HSE06 gives 2H-tungsten(IV) telluride (+0.75% strain applied along the [11-20] axis) (remark: doubtful) a strong-absorption onset (α = 10 μm⁻¹) of 1.707 eV. DSH predicts that MgAl2O4 spinel (space group Fd-3m) (+1.5% uniaxial strain along [111]) (remark: doubtful: the k-mesh, or the interpolation on it, may be too coarse) has a strong-absorption onset (α = 10 μm⁻¹) of 9.058 eV. r2SCAN+D3(BJ) predicts that MgAl2SnO6 (space group P-3m1, No. 164) (under 6 GPa) has a strong-absorption onset (α = 10 μm⁻¹) of 5.592 eV, a 589 nm reflectivity of 9.093 %, a 589 nm refractive index of 1.854, an extinction coefficient κ (λ = 589 nm) of 0.109, a 193 nm refractive index of 2.002 and an extinction coefficient κ (λ = 193 nm) of 0.308. TPSS predicts that HfZr3O8 (space group I-42m, No. 121) ((100) biaxial strain, ε = +1.5%) has a strong-absorption onset (α = 10 μm⁻¹) of 4.617 eV, a 589 nm reflectivity of 16.74 %, a 589 nm refractive index of 2.385, an extinction coefficient κ (λ = 589 nm) of 0.000, a 193 nm refractive index of 2.768 and an extinction coefficient κ (λ = 193 nm) of 1.093. TASK predicts that Al2SeSCl2 (space group Pm) (-2.4% uniaxial strain along [010]) has a strong-absorption onset (α = 10 μm⁻¹) of 6.278 eV, a 589 nm reflectivity of 9.051 %, a 589 nm refractive index of 1.861, an extinction coefficient κ (λ = 589 nm) of 0.000, a 193 nm refractive index of 2.547 and an extinction coefficient κ (λ = 193 nm) of 0.169. r2SCAN gives ScAlTa2O8 (space group P2, No. 3) (using the LuAlTa2O8 cell parameters) a strong-absorption onset (α = 10 μm⁻¹) of 4.677 eV, a 589 nm reflectivity of 14.36 %, a 589 nm refractive index of 2.220, an extinction coefficient κ (λ = 589 nm) of 0.000, a 193 nm refractive index of 2.112 and an extinction coefficient κ (λ = 193 nm) of 1.466. PBEsol gives Ga2AlN2P (space group Imm2, No. 44) ((010) biaxial strain, ε = -0.5%) a strong-absorption onset (α = 10 μm⁻¹) of 2.939 eV, a 589 nm reflectivity of 25.98 %, a 589 nm refractive index of 3.068, an extinction coefficient κ (λ = 589 nm) of 0.173, a 193 nm refractive index of 2.459 and an extinction coefficient κ (λ = 193 nm) of 2.193. r2SCAN predicts that Cs2Zn2SbP (space group P-6m2, No. 187) has a strong-absorption onset (α = 10 μm⁻¹) of 1.710 eV, a 589 nm reflectivity of 30.35 %, a 589 nm refractive index of 3.148, an extinction coefficient κ (λ = 589 nm) of 0.935, a 193 nm refractive index of 1.277 and an extinction coefficient κ (λ = 193 nm) of 1.694. r2SCAN predicts that AgAlGeS4 (space group I-4, No. 82) (-1% strain applied along the [001] axis) has a strong-absorption onset (α = 10 μm⁻¹) of 3.241 eV, a 589 nm reflectivity of 19.18 %, a 589 nm refractive index of 2.558, an extinction coefficient κ (λ = 589 nm) of 0.000, a 193 nm refractive index of 2.252 and an extinction coefficient κ (λ = 193 nm) of 1.510. r2SCAN0 predicts that CaPb2O5 (space group P-1, No. 2) has a strong-absorption onset (α = 10 μm⁻¹) of 3.160 eV, a 589 nm reflectivity of 15.06 %, a 589 nm refractive index of 2.268, an extinction coefficient κ (λ = 589 nm) of 0.000, a 193 nm refractive index of 1.937 and an extinction coefficient κ (λ = 193 nm) of 0.836. HSE06 gives ε-iron monosilicide (space group P2_13, No. 198) ((110) biaxial strain, ε = -3%) a strong-absorption onset (α = 10 μm⁻¹) of 2.255 eV, a 589 nm reflectivity of 39.47 %, a 589 nm refractive index of 4.348, an extinction coefficient κ (λ = 589 nm) of 0.358, a 193 nm refractive index of 2.962 and an extinction coefficient κ (λ = 193 nm) of 1.997. HSE06 predicts that zinc silicon diphosphide (space group Pna2_1, No. 33) (-1.5% strain applied along the [100] axis) has a strong-absorption onset (α = 10 μm⁻¹) of 3.498 eV, a 589 nm reflectivity of 26.46 %, a 589 nm refractive index of 3.119, an extinction coefficient κ (λ = 589 nm) of 0.000, a 193 nm refractive index of 2.217 and an extinction coefficient κ (λ = 193 nm) of 2.683. Measurements on unstrained ZnSiP2 (I-42d) find a refractive index of 3.31 (at 600 nm, in the basal plane, 300 K). mBEEF gives Pb2CaB6O12 (space group R-3, No. 148) a strong-absorption onset (α = 10 μm⁻¹) of 5.387 eV, a 589 nm reflectivity of 8.183 %, a 589 nm refractive index of 1.801, an extinction coefficient κ (λ = 589 nm) of 0.000, a 193 nm refractive index of 2.246 and an extinction coefficient κ (λ = 193 nm) of 0.771. r2SCAN predicts that In3Ga4AlAs8 (space group Pm, No. 6) has a strong-absorption onset (α = 10 μm⁻¹) of 2.229 eV, a 589 nm reflectivity of 34.46 %, a 589 nm refractive index of 3.801, a 193 nm refractive index of 1.248 and an extinction coefficient κ (λ = 193 nm) of 2.590. GAM predicts that Li2SrGeSe4 (space group I-42m, No. 121) (under 1 GPa) has a strong-absorption onset (α = 10 μm⁻¹) of 3.022 eV, a 589 nm reflectivity of 21.96 %, a 589 nm refractive index of 2.764, an extinction coefficient κ (λ = 589 nm) of 0.011, a 193 nm refractive index of 1.991 and an extinction coefficient κ (λ = 193 nm) of 1.992. AK13 predicts that Rb3IrH6 (space group Fm-3m, No. 225) (under 3 GPa) has a strong-absorption onset (α = 10 μm⁻¹) of 6.391 eV, a 589 nm reflectivity of 7.335 %, a 589 nm refractive index of 1.743, an extinction coefficient κ (λ = 589 nm) of 0.000, a 193 nm refractive index of 2.961 and an extinction coefficient κ (λ = 193 nm) of 0.188. DSH gives BeMnS2 (space group I-42d, No. 122) a strong-absorption onset (α = 10 μm⁻¹) of 5.202 eV, a 589 nm reflectivity of 14.26 %, a 589 nm refractive index of 2.213, an extinction coefficient κ (λ = 589 nm) of 0.000, a 193 nm refractive index of 2.210 and an extinction coefficient κ (λ = 193 nm) of 0.772. N12-SX predicts that LiCuBi2O2S2 (space group P-4m2) has a strong-absorption onset (α = 10 μm⁻¹) of 3.052 eV, a 589 nm reflectivity of 27.33 %, a 589 nm refractive index of 3.186, an extinction coefficient κ (λ = 589 nm) of 0.122, a 193 nm refractive index of 2.600 and an extinction coefficient κ (λ = 193 nm) of 1.850. PBEsol gives Ca3Ga3Sn2VO14 (space group P321, No. 150) (using the Ca3Al3Sn2VO14 cell parameters) a strong-absorption onset (α = 10 μm⁻¹) of 2.471 eV, a 589 nm reflectivity of 20.26 %, a 589 nm refractive index of 2.615, a 193 nm refractive index of 1.968 and an extinction coefficient κ (λ = 193 nm) of 0.881. HSE06 predicts that YWN3 (space group Pmc2_1, No. 26) has a strong-absorption onset (α = 10 μm⁻¹) of 3.361 eV, a 589 nm reflectivity of 27.32 %, a 589 nm refractive index of 3.190, an extinction coefficient κ (λ = 589 nm) of 0.000, a 193 nm refractive index of 2.746 and an extinction coefficient κ (λ = 193 nm) of 1.842. PBEsol gives Ge2SiN4 (space group I-42d, No. 122) a strong-absorption onset (α = 10 μm⁻¹) of 4.344 eV, a 589 nm reflectivity of 17.47 %, a 589 nm refractive index of 2.436, an extinction coefficient κ (λ = 589 nm) of 0.000, a 193 nm refractive index of 2.846 and an extinction coefficient κ (λ = 193 nm) of 1.088. rev-vdW-DF2 predicts that Pb2HgO2Cl2 (space group C2/m) (+2.4% biaxial strain in the (010) plane) has a strong-absorption onset (α = 10 μm⁻¹) of 3.074 eV, a 589 nm reflectivity of 19.56 %, a 589 nm refractive index of 2.586, an extinction coefficient κ (λ = 589 nm) of 0.000, a 193 nm refractive index of 2.125 and an extinction coefficient κ (λ = 193 nm) of 1.648. TASK gives strontium dioxide (space group Pnma, No. 62) ((001) biaxial strain, ε = +1.6%) a strong-absorption onset (α = 10 μm⁻¹) of 7.647 eV, a 589 nm reflectivity of 5.080 %, a 589 nm refractive index of 1.582, an extinction coefficient κ (λ = 589 nm) of 0.000, a 193 nm refractive index of 1.699 and an extinction coefficient κ (λ = 193 nm) of 0.027. PBEsol predicts that HfZrTi2O8 (space group P-42m) has a strong-absorption onset (α = 10 μm⁻¹) of 2.777 eV, a 589 nm reflectivity of 24.13 %, a 589 nm refractive index of 2.931, an extinction coefficient κ (λ = 589 nm) of 0.000, a 193 nm refractive index of 2.413 and an extinction coefficient κ (λ = 193 nm) of 1.731.